DFT results

Compound	Case	Method	Remark	Complement of the specularity parameter, 1 - p (0 for specular scattering)	Resistivity size-effect coefficient per surface, Δρ × t, thick-film limit, average over current directions [μΩ cm nm]	Resistivity increase due to surface scattering times film thickness, per surface, for thick films carrying current along [0001] [μΩ cm nm]	Resistivity increase due to surface scattering times film thickness, per surface, for thick films carrying current along [1-100] [μΩ cm nm]
hcp Ru(11-20) under a thin melt-quenched TiN layer	layer of 45 atoms per nm², mean of 2 samples, 80 Å² surface cell	r2SCAN + Boltzmann transport	this method missed its lab check; a learned potential made the layer; so thin a layer can crystallize, which makes the result depend on the cell	0.685	5.27	3.05	7.49